First-principles data

At the DFT-PBE level, HfZrTi2O8 (space group Pm, no. 6) (remark: doubtful: the cell and its end members may not have kept one structure) shows a mixing enthalpy with respect to P21/m ZrTiO4 and P21/m HfTiO4 of 0.144 meV atom⁻¹.